crystal, symmetry, theory, theoretical band gap [eV]
FeCo4Zn, #65, HSE, 0.00
Cd2B2O5, P-1, GW (G0W0@r2SCAN), 5.12
Ti3Fe8Si, R3m, HSE, 0.00
NiCu12Au3, #123, r²SCAN, 0.00
TaNb2Zn, P4mm, r²SCAN, 0.00
Ba2InIrO6, Fm-3m, HSE, 1.26
Li2PbTcCl8, P-1, HSE, 2.64
TlAgO(SeO4), #15, HSE, 1.96